DFT results

Formula; Symmetry; Theory; Result
Cu2ReCl6; R-3; HSE06; calculated least direct gap 2.28 eV
Na2Ni2NpS4; C2/m; HSE06; calculated least direct gap 1.91 eV
K3SiSe3; C2/m; HSE06; "calculated least direct gap 3.76 eV; calculated band gap with spin-orbit coupling 3.63 eV"
Fr2NaScAt6; Fm-3m; r²SCAN+rVV10; "calculated least direct gap 2.22 eV; calculated band gap with spin-orbit coupling 1.71 eV; calculated least direct gap with spin-orbit coupling 1.73 eV"
Bi3In4S10; P-1; r2SCAN; "calculated least direct gap 1.61 eV; calculated band gap with spin-orbit coupling 1.00 eV"
VOF3; Cmc21; HSE06; "calculated least direct gap 4.97 eV; calculated band gap with spin-orbit coupling 4.95 eV"
EuCuScSe2S; Cmcm; HSE06; calculated least direct gap 1.35 eV
MgFeAlO4; P4_122; HSE06; calculated least direct gap 4.30 eV
ordered AlAs0.5P0.5; P-4m2; HSE06; "calculated least direct gap 2.13 eV; calculated band gap with spin-orbit coupling 1.85 eV"
Ag2ZrF8; P-3m1; HSE06; calculated least direct gap 2.78 eV
BeNiGe2O6; C2/c; HSE06; calculated least direct gap 4.82 eV
Pt3P2S8; P-3m1; HSE06; "calculated least direct gap 2.93 eV; calculated band gap with spin-orbit coupling 2.58 eV; calculated least direct gap with spin-orbit coupling 2.62 eV"
Li2Tl3NpF9; P-3m1; HSE06; calculated least direct gap 3.79 eV
CH5O3P; P2_1/c; r²SCAN+rVV10; calculated least direct gap 6.83 eV
Ra2Pu2O7; Imma; r²SCAN+U; "calculated least direct gap 1.26 eV; calculated band gap with spin-orbit coupling 1.30 eV"
RbCa2Nb3O10; P4/mmm; HSE06; "calculated least direct gap 3.53 eV; calculated band gap with spin-orbit coupling 3.01 eV"